DFT results

According to DFT (r2SCAN), SrAg3O4 (Pm-3n, no. 223) has a states at the Fermi level per eV per atom of its element (Ag 4d) of 0.37, a states at the Fermi level per eV per atom of its element (Sr 4d) of 0.014 and a states at the Fermi level per eV per atom of its element (O 2p) of 0.39.
According to DFT (r2SCAN), ScCoPdAl (F-43m, no. 216) has a states at the Fermi level per eV per atom of its element (Sc 3d) of 0.50, a states at the Fermi level per eV per atom of its element (Co 3d) of 0.25, a states at the Fermi level per eV per atom of its element (Pd 4d) of 0.14 and a states at the Fermi level per eV per atom of its element (Al 3p) of 0.28.
According to r2SCAN+rVV10, K3LiU2S6 (C2/m, no. 12) has a states at the Fermi level per eV per atom of its element (U 6d) of 0.059, a states at the Fermi level per eV per atom of its element (U 5f) of 0.86 and a states at the Fermi level per eV per atom of its element (S 3p) of 0.035.
According to DFT (r2SCAN), Ca5Au6Si4 (Cm, no. 8) has a states at the Fermi level per eV per atom of its element (Ca 3d) of 0.35, a states at the Fermi level per eV per atom of its element (Au 5d) of 0.075 and a states at the Fermi level per eV per atom of its element (Si 3p) of 0.38.